## GeSi11 in No. 115
GFN1-xTB (tight binding) results
mh* (harmonic average over directions): 0.306 m₀
GH: 45.53 GPa
aggregate Young's modulus Y (VRH): 115.5 GPa
elastic constant C11: 150.8 GPa
elastic constant C12: 37.91 GPa

## zirconium gold germanide Zr4AuGe in No. 97
HSE06 hybrid DFT results
lowest zone-center optical phonon frequency (negative if imaginary): 68.76 cm^-1

## Zn3GeAl in P63mc
DFT (PBEsol) results
formation energy: 0.09 eV/atom

## copper lanthanum nitride CuLa2N2 in No. 139
optB86b-vdW results
calculated band gap: 0.00 eV